alpha-aluminium oxide, O-site vacancy, charge -1, spin 1/2, about C1 symmetry, nucleus: Al with 3 O at 1.92 to 2.03 Å, 2.68 Å from the atom with the most spin
functional: HSE
remark: this charge is never the stable one
²⁷Al nuclear quadrupole coupling constant (NQCC): 11.5 MHz
η_EFG: 0.72
site spin magnetisation (Voronoi-cell integration): 0.218 electrons
l = 0 projected spin population in the atom's PAW sphere: 0.001 electrons
p-orbital spin population in the atom's PAW sphere: 0.064 electrons
d-orbital spin population in the atom's PAW sphere: 0.026 electrons

wurtzite aluminium nitride (P63mc, hexagonal), N-site C, charge +2, spin 1/2, about Cs symmetry, nucleus: Al with 3 N at 1.81 Å and 1 C at 2.00 Å, 2.0 Å from the atom with the most spin
functional: r2SCAN on HSE06 geometries
remark: this charge is never the stable one; the ground state is unsure
²⁷Al nuclear quadrupole coupling constant (NQCC): 17.7 MHz
site spin magnetisation (Voronoi-cell integration): -0.004 electrons